DFT results

Crystal	Case	Theory	max. O restoring force [eV/Å]	O height change z − z_0 at the peak restoring force [Å]	Ejection angle from the surface normal as the O clears the surface [degrees]	Kinetic energy of the outgoing oxygen atom transverse to the surface normal as it comes free [eV]	Total kinetic energy of the slab atoms at the moment the O comes clear [eV]	Maximum atomic displacement in the slab as the O atom clears the surface [Å]
aminated monoclinic HfO2(001) with 3.8 bridging NH2 and 3.8 bridging OH per nm²	recoil ejection of O from the surface, kick along the outward normal to the O atom, which has 3 O-Hf bonds to the surface and lies 2.63 Å below the highest atom, 1.06 nm² cell at 0 K, one trajectory after a recoil of 12.42 eV	r2SCAN molecular dynamics	4.70	1.61	15	0.10	0.82	0.31